Simulation summary

r2SCAN run on Co2CuGe in #139 finished: average on-site plus induced spin moment μ_s per Co = 1.04 Bohr magnetons
r2SCAN run on V5WMo4 in #123 finished: plasma energy ħω_p = 7.34 eV, RMS Fermi velocity = 6.93 ×10⁵ m/s, ρ·λ = 6.77 ×10⁻¹⁶ Ω m², minimum plasma energy ħω_p = 6.77 eV, largest principal value of ω_p = 7.60 eV, product of resistivity and electron mean free path along the most favourable axis = 6.29 ×10⁻¹⁶ Ω m²
r2SCAN run on YMgCu2 in #38 finished: unscreened free-carrier plasma energy ħω_p = 4.92 eV, minimum unscreened ħω_p over polarizations = 3.84 eV, lowest plasmon frequency = 12.09 eV, LSPR quality factor −ε′/ε″ (λ = 633 nm) = 0.88, solar absorptance at zero transmittance = 33 %, visible light transmittance of a 10 nm film = 33 %
r2SCAN run on Zr3Mn2Ni in P4/mmm finished: unsigned quadrupole coupling constant (QCC) of Ni = 8.88 MHz, highest NQR transition frequency for Ni = 4.44 MHz
r2SCAN run on Ca3AgIn in Cmcm finished: CIE L* = 82, CIELAB red-green coordinate a* = 7, colour coordinate b* = 24, CIE 1976 a,b chroma = 25
r2SCAN+rVV10 run on RbK2TaSe4 in I-42m finished: average electron effective mass = 1.00 m_e
r2SCAN run on ZrNiRuIn in F-43m finished: ⟨q_Bader⟩(Zr) = 1.56 e, ⟨q_Bader⟩(Ni) = -0.56 e, ⟨q_Bader⟩(Ru) = -1.21 e, ⟨q_Bader⟩(In) = 0.21 e
r2SCAN+rVV10 run on Ba6As2I3Cl in C2/m finished: formation energy per atom = -1.8 eV atom⁻¹